Computed values

Task: estimate the GGA-PBEsol result for GaAl2B2N5 (Cm, #8) (under uniaxial strain of -2% in the [001] direction).
Answer: unit-cell parameter a 15.03 angstrom, lattice parameter b 2.892 angstrom, unit cell dimension c 4.100 angstrom, density ρ 4.172 g/cm3, nearest-neighbor distance averaged over all atoms 1.683 angstrom and min. N–1NN distance 1.562 angstrom